Relaxed structures from a DFT study of interstitial H near the interface of orthorhombic HfO2(100) on amorphous SiO2

They can include metastable forms and reference structures, such as a clean host or a free molecule. Learned potentials proposed many of the starting structures, and made any amorphous part.

A periodic cell (HHf50O174Si37, charge +1), relaxed in r2SCAN:
262
Lattice="11.2608 0 0 0.0512 11.2991 0 0 0 25.829" pbc="T T T"
O 11.136 10.242 0.027
O 2.869 6.031 0.122
O 6.671 1.114 0.168
O 4.924 7.683 0.199
O 9.241 1.927 0.307
O 0.329 6.774 0.317
O 7.226 8.87 0.262
O 2.423 10.928 0.37
O 4.828 4.152 0.496
Hf 2.392 1.83 0.919
Hf 9.071 4.13 0.932
Hf 1.087 4.973 0.931
Hf 3.529 9.304 1.057
Hf 11.249 8.59 1.173
Hf 6.787 10.708 1.249
Hf 4.597 5.932 1.263
Hf 10.405 0.619 1.42
Hf 5.866 2.802 1.394
Hf 8.195 7.404 1.378
O 8.738 10.71 1.746
O 4.201 1.611 1.8
O 10.855 3.692 1.831
O 6.55 6.19 1.867
O 1.851 8.42 1.882
O 0.923 1.091 2.444
O 7.66 3.346 2.45
O 1.979 3.381 2.429
O 5.309 10.047 2.391
O 8.879 5.607 2.547
O 9.893 7.912 2.541
O 3.16 5.566 2.585
O 4.153 7.857 2.629
O 6.442 1.026 2.745
O 10.988 10.197 2.663
O 0.719 6.107 2.947
O 7.481 8.611 3
O 3.004 10.671 3.01
O 9.739 1.617 3.12
O 5.273 3.988 3.144
Hf 4.566 0.502 3.603
Hf 0.205 2.826 3.606
Hf 7.088 5.133 3.607
Hf 2.407 7.304 3.603
Hf 9.241 9.662 3.702
Hf 3.292 4.042 3.905
Hf 5.631 8.55 3.942
Hf 7.897 1.811 4.037
Hf 10.273 6.296 4.006
Hf 1.245 10.845 3.969
O 3.467 1.962 4.457
O 10.271 4.221 4.511
O 5.786 6.471 4.484
O 1.237 8.748 4.485
O 8.059 11.046 4.521
O 0.496 1.288 5.024
H 5.349 4.136 4.979
O 9.531 8.08 5.045
O 5.046 10.308 5.009
O 7.221 3.581 5.092
O 2.783 5.774 5.081
O 1.651 3.538 5.202
O 8.435 5.814 5.18
O 3.907 8.068 5.224
O 10.672 10.342 5.245
O 6.166 1.273 5.344
O 4.697 4.189 5.71
O 0.189 6.506 5.712
O 6.9 8.763 5.68
O 2.456 11.048 5.71
O 9.107 2.026 5.767
Hf 2.299 1.794 6.268
Hf 9.071 4.08 6.285
Hf 4.552 6.398 6.28
Hf 0.075 8.604 6.255
Hf 6.833 10.806 6.268
Hf 10.322 0.63 6.609
Hf 1.362 5.11 6.646
Hf 8.09 7.391 6.589
Hf 3.634 9.656 6.605
Hf 5.918 2.755 6.779
O 6.396 6.182 7.098
O 1.921 8.507 7.114
O 4.117 1.719 7.203
O 10.898 3.948 7.154
O 8.642 10.772 7.156
O 0.843 1.121 7.585
O 3.17 5.622 7.645
O 9.876 7.915 7.623
O 5.396 10.196 7.652
O 7.657 3.393 7.755
O 8.747 5.657 7.807
O 4.279 7.932 7.816
O 11.001 10.166 7.799
O 1.993 3.369 7.902
O 6.511 1.129 7.991
O 0.779 6.217 8.338
O 7.503 8.517 8.32
O 9.755 1.707 8.431
O 5.249 3.916 8.417
O 3.07 10.754 8.375
Hf 0.194 2.865 8.935
Hf 6.93 5.189 8.905
Hf 2.504 7.394 8.861
Hf 9.198 9.691 8.867
Hf 4.716 0.611 8.977
Hf 1.217 10.781 9.142
Hf 10.179 6.386 9.168
Hf 3.418 4.003 9.345
Hf 5.689 8.66 9.29
Hf 7.935 1.901 9.386
O 1.21 8.714 9.632
O 5.68 6.563 9.664
O 10.267 4.311 9.805
O 8.239 11.193 9.948
O 3.513 1.935 9.977
O 0.623 1.214 10.102
O 2.725 5.8 10.223
O 9.568 8.127 10.209
O 10.674 10.329 10.339
O 5.12 10.409 10.267
O 7.272 3.692 10.409
O 8.383 5.944 10.37
O 3.869 8.149 10.487
O 6.16 1.429 10.617
O 1.6 3.52 10.595
O 6.977 8.905 10.941
O 4.635 4.274 11.037
O 11.264 6.527 10.999
O 2.25 10.804 11.101
O 9.116 2.184 11.16
Hf 4.445 6.369 11.419
Hf 0.142 8.623 11.422
Hf 2.168 1.539 11.509
Hf 9.01 4.258 11.487
Hf 9.975 0.391 11.675
Hf 6.719 10.91 11.671
Hf 1.238 5.247 11.839
Hf 8.219 7.527 11.826
Hf 5.897 3.029 12.11
O 6.364 6.327 12.131
O 1.84 8.191 12.262
Hf 3.359 9.47 12.282
O 10.823 3.973 12.487
O 0.296 1.467 12.61
O 8.456 11.017 12.571
O 3.02 5.779 12.808
O 3.49 0.986 12.925
O 9.883 8.15 12.86
O 10.993 10.272 12.909
O 8.766 5.782 12.962
O 6.101 1.249 13.123
O 4.61 7.719 13.125
O 5.188 10.337 13.073
O 1.904 3.267 13.234
O 7.468 3.778 13.208
Si 0.288 2.866 13.403
Si 6.09 7.197 13.546
O 7.281 8.24 13.518
O 4.543 3.406 13.572
Si 4.797 0.495 13.77
O 0.809 5.837 13.753
Si 10.333 9.245 14
Si 7.81 5.129 14.132
O 2.725 9.845 14.139
Si 2.29 6.105 14.302
Si 3.163 3.491 14.369
O 6.468 5.98 14.593
O 0.341 8.679 14.806
O 10.993 2.694 14.857
O 9.201 9.6 15.097
O 2.888 4.866 15.159
O 2.579 7.422 15.161
Si 1.911 8.904 15.156
O 4.753 0.662 15.393
O 2.839 2.32 15.443
O 8.701 4.969 15.46
O 0.39 0.295 15.937
Si 11.031 1.76 16.18
Si 4.081 1.819 16.35
O 9.495 7.351 16.406
O 5.019 3.154 16.503
O 9.481 1.553 16.588
Si 9.204 8.942 16.597
Si 9.401 5.767 16.699
O 1.837 9.521 16.669
O 10.799 5.018 17.03
Si 0.598 10.462 17.115
O 0.563 2.624 17.293
O 7.466 3.093 17.258
O 7.781 9.16 17.391
O 10.452 9.66 17.365
Si 6.008 3.595 17.708
Si 8.654 2.182 17.824
O 3.652 1.396 17.859
Si 11.059 3.808 18.093
O 6.069 5.17 18.111
O 8.613 5.572 18.079
O 0.931 11.297 18.464
O 7.991 0.983 18.666
O 9.697 3.105 18.667
Si 7.067 8.921 18.858
O 5.538 2.766 19.013
Si 7.314 5.815 18.969
O 5.453 9.078 19.14
Si 4.235 1.864 19.319
O 0.69 4.314 19.314
O 7.291 7.386 19.258
O 1.277 6.903 19.654
Si 8.417 0.103 19.947
O 7.792 9.942 19.883
Si 0.335 10.948 19.925
O 10.05 11.294 19.995
O 4.7 0.555 20.119
O 0.527 9.367 20.058
Si 1.161 5.438 20.339
O 3.278 2.675 20.369
O 7.457 5.073 20.392
O 3.074 8.746 20.38
Si 1.542 8.238 20.539
Si 4.684 8.801 20.563
O 2.623 5.118 20.921
O 1 0.479 21.095
O 5.076 4.37 21.175
O 7.979 0.893 21.264
O 5.189 7.443 21.296
Si 3.565 3.921 21.403
O 0.161 5.526 21.619
Si 4.683 0.189 21.698
Si 6.576 4.633 21.666
O 5.072 9.921 21.677
O 1.076 7.938 22.07
O 7.222 3.282 22.251
O 3.258 0.434 22.363
Si 7.226 1.686 22.41
Si 1.688 0.679 22.522
O 5.73 1.093 22.534
O 6.483 5.785 22.811
Si 0.436 6.62 22.784
Si 5.455 7.04 22.843
O 3.389 3.69 23.01
O 1.399 2.155 23.131
O 4.066 6.726 23.6
O 10.34 6.773 23.646
O 1.208 10.901 23.629
O 6.167 8.237 23.707
O 8.061 1.423 23.781
O 1.588 6.202 23.828
Si 2.522 2.863 24.1
Si 2.797 6.969 24.602
O 3.319 1.748 24.943
O 2.619 8.493 25.13
Si 10.134 6.444 25.23
Si 5.861 8.712 25.199
Si 1.118 11.079 25.211
Si 7.869 1.948 25.265
O 1.877 3.581 25.475
O 10.626 4.791 25.491
O 7.381 3.447 25.639
O 5.186 10.133 25.597
O 0.565 1.247 25.744
O 8.587 5.903 25.783
O 9.639 7.995 25.823

A periodic cell (HHf50O174Si37, charge +1), relaxed in r2SCAN:
262
Lattice="11.2608 0 0 0.0512 11.2991 0 0 0 25.829" pbc="T T T"
O 9.618 7.998 -0.001
O 11.132 10.255 0.026
O 6.685 1.097 0.134
O 2.842 6.037 0.171
O 4.911 7.659 0.2
O 9.247 1.927 0.304
O 0.303 6.773 0.333
O 7.213 8.858 0.272
O 4.826 4.151 0.433
O 2.423 10.933 0.381
Hf 2.395 1.857 0.934
Hf 9.055 4.127 0.941
Hf 1.061 4.958 0.921
Hf 3.529 9.305 1.05
Hf 11.227 8.601 1.168
Hf 6.788 10.708 1.24
Hf 5.859 2.798 1.345
Hf 4.591 5.898 1.272
Hf 10.41 0.635 1.429
Hf 8.183 7.401 1.399
O 8.739 10.712 1.748
O 4.21 1.596 1.782
O 10.845 3.702 1.841
O 6.53 6.203 1.87
O 1.831 8.437 1.876
O 7.657 3.337 2.419
O 2.006 3.413 2.425
O 5.315 10.066 2.397
O 0.933 1.111 2.453
O 8.841 5.604 2.578
O 4.146 7.895 2.614
O 9.883 7.919 2.551
O 6.458 1.029 2.718
O 3.228 5.583 2.681
O 10.988 10.21 2.661
O 5.284 3.975 3.046
O 0.708 6.114 2.951
O 7.475 8.625 3.009
O 3.008 10.68 3.027
O 9.749 1.63 3.122
Hf 4.585 0.517 3.593
Hf 0.254 2.854 3.602
Hf 7.009 5.102 3.604
Hf 2.398 7.327 3.567
Hf 9.232 9.687 3.692
Hf 5.624 8.563 3.946
Hf 7.899 1.827 4.014
Hf 3.41 4.055 4.007
Hf 10.263 6.287 4
Hf 1.249 10.855 3.966
O 3.466 1.963 4.458
O 10.27 4.232 4.519
O 5.754 6.485 4.493
O 1.218 8.752 4.484
O 8.051 11.065 4.523
O 0.492 1.302 5.022
O 9.528 8.099 5.049
O 5.042 10.32 5.019
O 7.239 3.587 5.066
O 2.69 5.828 5.112
O 1.651 3.549 5.21
O 8.377 5.829 5.226
O 3.862 8.089 5.188
O 10.664 10.354 5.241
O 6.136 1.302 5.303
O 4.621 4.259 5.736
O 0.13 6.51 5.74
O 6.904 8.78 5.689
O 2.43 11.044 5.723
O 9.1 2.027 5.766
Hf 4.391 6.37 6.213
Hf 0.094 8.62 6.246
Hf 2.277 1.804 6.266
Hf 9.067 4.066 6.281
H 6.712 5.555 6.294
Hf 6.818 10.859 6.265
Hf 10.316 0.632 6.598
Hf 8.176 7.48 6.572
Hf 3.635 9.664 6.601
Hf 5.8 2.855 6.66
Hf 1.315 5.11 6.659
O 6.37 6.104 7.019
O 1.925 8.502 7.116
O 8.635 10.757 7.15
O 4.094 1.712 7.184
O 10.874 3.952 7.175
O 0.825 1.133 7.591
O 9.9 7.942 7.635
O 7.595 3.436 7.706
O 3.113 5.635 7.675
O 5.398 10.196 7.651
O 8.701 5.697 7.822
O 4.288 7.912 7.782
O 10.999 10.181 7.798
O 6.496 1.149 7.941
O 1.97 3.371 7.913
O 7.501 8.488 8.311
O 9.729 1.72 8.423
O 5.231 3.911 8.435
O 0.754 6.226 8.357
O 3.066 10.752 8.371
Hf 0.18 2.859 8.947
Hf 2.499 7.398 8.861
Hf 9.194 9.701 8.87
Hf 4.726 0.63 8.953
Hf 6.945 5.139 8.973
Hf 1.216 10.784 9.139
Hf 10.163 6.385 9.177
Hf 7.9 1.892 9.335
Hf 3.406 4.003 9.338
Hf 5.682 8.668 9.27
O 5.686 6.552 9.609
O 1.198 8.721 9.63
O 10.254 4.312 9.812
O 8.201 11.192 9.915
O 3.498 1.935 9.967
O 0.606 1.21 10.111
O 2.715 5.802 10.231
O 9.556 8.126 10.21
O 5.115 10.417 10.249
O 10.655 10.332 10.337
O 7.274 3.677 10.406
O 8.379 5.929 10.398
O 3.874 8.146 10.462
O 6.142 1.435 10.598
O 1.586 3.519 10.606
O 6.965 8.899 10.928
O 4.638 4.279 11.036
O 11.25 6.526 11.01
O 2.24 10.803 11.101
O 9.104 2.176 11.152
Hf 4.438 6.368 11.405
Hf 0.135 8.623 11.421
Hf 2.166 1.539 11.506
Hf 9.019 4.24 11.504
Hf 6.71 10.908 11.647
Hf 9.979 0.399 11.676
Hf 1.237 5.251 11.841
Hf 8.214 7.529 11.828
Hf 5.886 3.022 12.111
O 6.356 6.334 12.113
O 1.841 8.184 12.248
Hf 3.354 9.47 12.276
O 10.823 3.969 12.502
O 8.453 11.002 12.543
O 0.297 1.466 12.62
O 3.028 5.775 12.807
O 3.491 0.984 12.918
O 9.878 8.148 12.862
O 10.991 10.27 12.912
O 8.758 5.779 12.971
O 6.103 1.24 13.11
O 4.602 7.722 13.107
O 5.185 10.332 13.06
O 1.907 3.265 13.24
O 7.457 3.776 13.204
Si 0.294 2.862 13.415
Si 6.078 7.197 13.533
O 7.271 8.238 13.517
O 4.542 3.395 13.575
Si 4.798 0.489 13.761
O 0.818 5.834 13.757
Si 10.333 9.241 14.002
Si 7.795 5.128 14.132
O 2.72 9.842 14.131
Si 2.301 6.1 14.301
Si 3.165 3.483 14.376
O 6.447 5.976 14.577
O 0.343 8.669 14.801
O 11.006 2.688 14.871
O 9.203 9.592 15.103
O 2.897 4.862 15.161
O 2.59 7.421 15.155
Si 1.912 8.898 15.151
O 4.756 0.657 15.384
O 2.838 2.312 15.447
O 8.676 4.965 15.466
O 0.394 0.285 15.951
Si 11.033 1.749 16.191
Si 4.084 1.807 16.349
O 9.495 7.339 16.405
O 5.014 3.148 16.5
O 9.478 1.542 16.583
Si 9.205 8.929 16.603
Si 9.392 5.756 16.702
O 1.842 9.508 16.665
O 10.786 4.994 17.024
Si 0.604 10.446 17.123
O 7.461 3.083 17.245
O 0.556 2.607 17.313
O 7.782 9.144 17.398
O 10.458 9.643 17.369
Si 6.007 3.589 17.703
Si 8.643 2.166 17.816
O 3.665 1.376 17.858
Si 11.041 3.794 18.102
O 6.071 5.163 18.107
O 8.613 5.567 18.087
O 0.948 11.264 18.478
O 7.974 0.964 18.649
O 9.678 3.088 18.667
Si 7.063 8.909 18.866
O 5.541 2.76 19.009
Si 7.31 5.805 18.974
O 5.448 9.066 19.151
Si 4.242 1.853 19.319
O 0.658 4.311 19.327
O 7.284 7.375 19.268
O 1.248 6.896 19.668
Si 8.411 0.096 19.935
O 7.792 9.932 19.886
Si 0.329 10.937 19.935
O 9.995 0.001 19.97
O 4.719 0.554 20.128
O 0.504 9.357 20.097
O 3.275 2.666 20.357
O 7.452 5.06 20.395
Si 1.142 5.43 20.351
O 3.059 8.733 20.371
Si 1.53 8.226 20.555
Si 4.668 8.787 20.569
O 2.611 5.107 20.911
O 0.987 0.475 21.104
O 7.976 0.894 21.247
O 5.066 4.368 21.16
O 5.162 7.428 21.31
Si 3.557 3.913 21.392
O 0.159 5.511 21.643
Si 4.684 0.18 21.706
Si 6.563 4.622 21.665
O 5.049 9.907 21.683
O 1.091 7.916 22.092
O 7.2 3.267 22.249
O 3.257 0.447 22.356
Si 7.229 1.673 22.407
Si 1.685 0.681 22.526
O 5.743 1.059 22.552
O 6.468 5.769 22.812
Si 0.436 6.607 22.807
Si 5.436 7.021 22.855
O 3.387 3.682 22.998
O 1.392 2.157 23.131
O 4.054 6.697 23.623
O 1.216 10.906 23.64
O 10.334 6.774 23.657
O 6.153 8.219 23.713
O 8.092 1.42 23.763
O 1.579 6.184 23.861
Si 2.52 2.864 24.097
Si 2.79 6.956 24.631
O 3.316 1.757 24.948
O 2.613 8.486 25.135
Si 7.886 1.94 25.247
Si 10.119 6.445 25.241
Si 5.851 8.69 25.207
Si 1.122 11.091 25.222
O 1.868 3.591 25.461
O 10.61 4.787 25.488
O 7.39 3.439 25.612
O 5.176 10.115 25.598
O 0.571 1.26 25.756
O 8.577 5.903 25.804

A periodic cell (HHf50O174Si37, charge +1), relaxed in r2SCAN:
262
Lattice="11.2608 0 0 0.0512 11.2991 0 0 0 25.829" pbc="T T T"
O 9.645 8.01 0.004
O 11.168 10.244 0.033
O 6.711 1.079 0.12
O 2.862 6.03 0.195
O 4.933 7.654 0.228
O 9.276 1.908 0.265
O 0.314 6.769 0.342
O 7.234 8.855 0.253
O 4.856 4.15 0.398
O 2.452 10.931 0.384
Hf 2.405 1.865 0.925
Hf 9.102 4.114 0.864
Hf 1.079 4.955 0.911
Hf 3.544 9.309 1.076
Hf 11.26 8.597 1.183
Hf 6.816 10.699 1.238
Hf 5.872 2.784 1.312
Hf 4.627 5.875 1.275
Hf 10.435 0.631 1.42
Hf 8.205 7.403 1.382
O 8.764 10.718 1.741
O 4.225 1.603 1.767
O 10.872 3.676 1.8
O 6.567 6.188 1.871
O 1.861 8.427 1.898
O 0.959 1.116 2.445
O 7.705 3.309 2.366
O 2.031 3.435 2.41
O 5.329 10.088 2.401
O 8.914 5.577 2.501
O 9.893 7.917 2.553
O 6.471 1.036 2.704
O 3.293 5.602 2.715
O 4.179 7.908 2.668
O 11.009 10.206 2.665
O 5.322 3.977 3.008
O 0.746 6.112 2.956
O 7.478 8.644 2.979
O 3.027 10.691 3.029
O 9.773 1.622 3.111
Hf 7.141 4.997 3.503
Hf 4.598 0.55 3.589
Hf 0.273 2.863 3.589
Hf 2.427 7.317 3.61
Hf 9.248 9.679 3.697
Hf 5.633 8.65 3.945
Hf 7.93 1.792 4.005
Hf 3.431 4.073 4.025
Hf 10.28 6.297 3.995
Hf 1.267 10.863 3.971
O 3.48 1.984 4.454
O 10.278 4.233 4.489
O 5.862 6.459 4.47
O 1.261 8.765 4.507
O 8.05 11.053 4.517
O 0.506 1.314 5.01
O 7.27 3.559 5.013
O 5.032 10.346 5.012
O 2.709 5.836 5.148
O 8.399 5.84 5.14
O 9.534 8.105 5.05
O 1.662 3.562 5.197
O 10.673 10.365 5.237
O 6.144 1.304 5.296
H 6.406 6.37 5.287
O 3.966 8.045 5.255
O 4.635 4.277 5.728
O 0.133 6.52 5.73
O 6.912 8.787 5.664
O 2.442 11.06 5.725
O 9.11 2.032 5.753
Hf 2.279 1.819 6.268
Hf 9.044 4.093 6.253
Hf 0.076 8.631 6.252
Hf 6.815 10.868 6.275
Hf 4.416 6.337 6.375
Hf 10.318 0.65 6.596
Hf 5.815 2.88 6.639
Hf 8.138 7.457 6.602
Hf 3.619 9.655 6.607
Hf 1.302 5.12 6.656
O 6.373 6.244 7.004
O 10.864 3.955 7.143
O 1.907 8.508 7.122
O 8.634 10.786 7.144
O 4.099 1.744 7.174
O 0.822 1.149 7.583
O 9.885 7.957 7.644
O 5.384 10.198 7.634
O 7.589 3.447 7.674
O 3.088 5.64 7.72
O 8.726 5.698 7.784
O 10.995 10.197 7.796
O 6.488 1.162 7.932
O 1.962 3.385 7.905
O 4.227 7.944 7.861
O 7.498 8.535 8.319
O 9.723 1.739 8.416
O 5.213 3.971 8.396
O 0.736 6.238 8.352
O 3.056 10.776 8.366
Hf 4.713 0.651 8.939
Hf 0.165 2.885 8.932
Hf 6.908 5.211 8.87
Hf 2.458 7.424 8.902
Hf 9.188 9.731 8.869
Hf 1.207 10.813 9.139
Hf 10.148 6.418 9.18
Hf 7.885 1.93 9.323
Hf 5.67 8.681 9.281
Hf 3.391 4.024 9.351
O 5.656 6.575 9.64
O 1.172 8.754 9.637
O 10.246 4.34 9.798
O 8.196 11.222 9.92
O 3.491 1.955 9.962
O 0.603 1.241 10.097
O 2.695 5.825 10.248
O 9.542 8.163 10.219
O 5.111 10.441 10.231
O 10.646 10.369 10.337
O 7.253 3.723 10.356
O 8.354 5.97 10.358
O 3.853 8.176 10.508
O 6.131 1.466 10.579
O 1.576 3.543 10.597
O 6.945 8.922 10.939
O 4.614 4.295 11.031
O 11.236 6.556 11.006
O 9.077 2.207 11.135
O 2.226 10.825 11.099
Hf 4.425 6.391 11.423
Hf 0.109 8.659 11.431
Hf 2.149 1.563 11.502
Hf 8.986 4.274 11.466
Hf 6.694 10.937 11.636
Hf 9.945 0.428 11.669
Hf 1.21 5.271 11.842
Hf 8.195 7.549 11.825
Hf 5.877 3.05 12.088
O 6.343 6.349 12.123
O 1.809 8.213 12.261
Hf 3.332 9.489 12.285
O 10.795 3.988 12.487
O 8.428 11.033 12.549
O 0.272 1.488 12.603
O 3 5.795 12.81
O 3.466 0.996 12.917
O 8.747 5.797 12.947
O 9.86 8.169 12.867
O 10.961 10.298 12.912
O 5.17 10.352 13.048
O 6.08 1.265 13.088
O 4.589 7.73 13.136
O 1.887 3.281 13.225
O 7.449 3.795 13.184
Si 0.27 2.884 13.4
Si 6.07 7.209 13.547
O 7.263 8.25 13.524
O 4.526 3.412 13.557
Si 4.783 0.509 13.748
O 0.791 5.843 13.762
Si 10.312 9.265 14.005
Si 7.795 5.141 14.116
O 2.711 9.854 14.146
Si 2.275 6.109 14.306
Si 3.149 3.496 14.36
O 6.452 5.984 14.583
O 0.326 8.698 14.802
O 11.006 2.702 14.864
O 9.185 9.612 15.108
O 2.877 4.868 15.157
O 2.561 7.427 15.163
Si 1.896 8.908 15.157
O 4.753 0.676 15.371
O 2.827 2.321 15.431
O 8.69 4.975 15.442
O 0.391 0.295 15.956
Si 11.03 1.762 16.182
Si 4.074 1.823 16.334
O 9.496 7.35 16.394
O 4.999 3.167 16.489
O 9.473 1.556 16.563
Si 9.197 8.938 16.601
Si 9.392 5.766 16.686
O 1.829 9.511 16.674
O 10.783 5.005 17.022
Si 0.595 10.455 17.128
O 7.451 3.095 17.223
O 0.547 2.617 17.311
O 7.773 9.137 17.397
O 10.445 9.655 17.372
Si 5.998 3.6 17.689
O 3.657 1.385 17.841
Si 8.631 2.176 17.793
Si 11.029 3.803 18.098
O 6.063 5.172 18.104
O 8.601 5.578 18.065
O 0.946 11.262 18.487
O 7.964 0.965 18.616
O 9.662 3.097 18.653
Si 7.056 8.906 18.864
O 5.539 2.764 18.992
Si 7.308 5.809 18.967
O 5.441 9.055 19.143
Si 4.241 1.855 19.299
O 0.638 4.316 19.331
O 7.285 7.376 19.28
O 1.239 6.901 19.665
O 9.98 0.003 19.949
Si 8.397 0.105 19.909
O 7.774 9.943 19.878
Si 0.313 10.937 19.938
O 4.721 0.555 20.104
O 0.484 9.357 20.115
O 3.276 2.667 20.341
Si 1.144 5.434 20.346
O 3.051 8.75 20.346
O 7.457 5.053 20.382
Si 1.529 8.232 20.548
Si 4.658 8.788 20.56
O 2.621 5.11 20.884
O 0.955 0.476 21.114
O 7.963 0.921 21.21
O 5.071 4.365 21.152
O 5.134 7.43 21.314
Si 3.56 3.913 21.374
Si 4.682 0.185 21.683
Si 6.568 4.625 21.656
O 0.182 5.512 21.655
O 5.045 9.911 21.67
O 1.132 7.914 22.094
O 3.253 0.457 22.325
O 7.203 3.275 22.255
Si 7.225 1.678 22.387
Si 1.682 0.677 22.522
O 5.738 1.067 22.532
O 6.473 5.779 22.797
Si 0.466 6.614 22.811
Si 5.433 7.021 22.854
O 3.381 3.682 22.98
O 1.391 2.15 23.133
O 4.067 6.684 23.646
O 1.243 10.893 23.64
O 8.095 1.396 23.734
O 10.361 6.807 23.65
O 6.144 8.222 23.712
O 1.593 6.187 23.881
Si 2.527 2.86 24.084
Si 2.807 6.951 24.653
O 3.33 1.758 24.936
Si 7.907 1.918 25.219
Si 10.138 6.463 25.227
O 2.632 8.481 25.158
Si 5.856 8.684 25.212
Si 1.154 11.08 25.222
O 1.882 3.591 25.448
O 10.638 4.795 25.449
O 7.415 3.421 25.573
O 5.187 10.108 25.613
O 0.597 1.251 25.747
O 8.595 5.912 25.763
